Calculated properties

crystal; symmetry; case; theory; result
LaSc₃N₄; No. 187; -; DFT (PBEsol); formation enthalpy -1.63 eV atom⁻¹
CdIn₂SnN₄; No. 121; -; PBEsol+D3; atomic volume 15.7 Å^3/atom
MgZn₄Se₅; No. 119; -4.5% biaxial strain in the (001) plane, other dimensions held; PET-MAD-S 1.6 (machine-learned potential); "E_strain 41.38 meV/atom; ⟨σ∥⟩ (tension positive) -6.938 GPa"
Fe2CoSi; F-43m; on the lattice of Fe2CoGe; DFT (r2SCAN); "average nearest-neighbor distance 2.465 angstrom; mean distance d_avg of the 8 nearest atoms from the Si site 2.465 angstrom"
TaNbCo₂Ge₂; No. 115; -; HLE17; theoretical energy band gap 0.97 eV
KNaAl2Po3Te; C2; -; hybrid DFT (HSE06); "average nearest-neighbor distance around Na (CN = 10) 3.632 angstrom; average nearest-neighbor distance around K (CN = 10) 3.632 angstrom"
Ag2MnZrSe4; Fmm2; -; hybrid DFT (HSE06); formation enthalpy -0.83 eV atom⁻¹
SrCoO6I; P312; -; r2SCAN+rVV10; formation enthalpy -1.52 eV atom⁻¹
Sn2Si3Ge3; Cm; -; hybrid DFT (HSE06); formation enthalpy 0.12 eV atom⁻¹
AgScGeO4; I-4; -; DFT (PBEsol); atomic volume 16.1 Å^3/atom
MgCd₄Se₅; No. 160; +1.2% biaxial strain in the (0001) plane; DFT (PBEsol); "E_strain 2.099 meV/atom; ⟨σ∥⟩ (tension positive) 1.005 GPa"
Sn₆PbSi₃; No. 160; -; OFR2; DOS near EF (about ±0.2 eV) 0.152 states/eV per atom